Within DFT (PBEsol), beta-Ge3N4 (P63/m) (-3% biaxial strain in the (0001) plane) is found to have an a-axis length of 7.850 Å, a c of 3.152 Å, a mass density of 5.409 g/cm3, a ⟨d_NN⟩ of 1.819 Å, a distance from germanium to the closest atom in its first coordination shell of 1.810 Å and a longest center-to-vertex distance in the Ge coordination polyhedron of 1.837 Å. As measured, unstrained Ge3N4 (rhombohedral, R-3) has a density of 5.25 g/cm³ (pycnometry). As measured, unstrained Ge3N4 (β, P63/m) has a = 8.028, c = 3.077 Å.
Within SevenNet-l3i5 (machine-learned potential), monoclinic NbVW2 (P2/m, monoclinic) (P2/m order with 75% unlike pairs) is found to have a volume of 16 Å³/atom.
orthorhombic La2Ti2O7 (Cmc21, orthorhombic) was studied in HSE06 hybrid DFT, where its calculated energy gap equals 4.4 eV. As measured, La2Ti2O7 (P21) has an optical gap of 4.0 eV.
tetragonal SnSi2Ge3 (I-4m2, tetragonal) (+1.2% shear strain between [100] and [001]) was studied in DFT (PBE) (remark: doubtful: the gap is so narrow that the bands may be crossed or inverted), where its calculated E_g (direct) equals 0.126 eV.